Cu2HgSnS2Se2 (P1, triclinic)
functional: PBEsol
cell volume per atom: 22.4 Å³ per atom

Pd2Ni3In2 (C2/m)
functional: r2SCAN
cell volume per atom: 14.4 Å³ per atom

TiSn3S7Se (R3m), +2% uniaxial strain along [0001]
functional: PET-MAD-S 1.6 (machine-learned potential)
cell volume per atom: 23.6 Å³ per atom

RaCrS2 (P4/nmm, tetragonal)
functional: PBEsol
cell volume per atom: 24.0 Å³ per atom

Bi2RuTiO6 (C2/m), at 4 GPa
functional: PBEsol
cell volume per atom: 12.0 Å³ per atom

MgTiN2 (R-3m, rhombohedral)
functional: HSE06
cell volume per atom: 9.7 Å³ per atom

GdYO4 (Cm, monoclinic)
functional: PBEsol
cell volume per atom: 12.9 Å³ per atom

MoRu3Si2 (P4/mmm, tetragonal)
functional: r2SCAN
cell volume per atom: 13.1 Å³ per atom

Co3Pt2 (P-3m1)
functional: MACE-MPA-0 (machine-learned potential)
cell volume per atom: 13.2 Å³ per atom

Ta4ZnSnC2 (P-6m2, hexagonal)
functional: PBEsol
cell volume per atom: 14.7 Å³ per atom

WOs2Ga (P4/mmm, tetragonal)
functional: r2SCAN
cell volume per atom: 14.4 Å³ per atom

PbTi2GeO6 (Fm-3m, cubic), at 8 GPa
functional: SevenNet-0 (machine-learned potential)
cell volume per atom: 11.7 Å³ per atom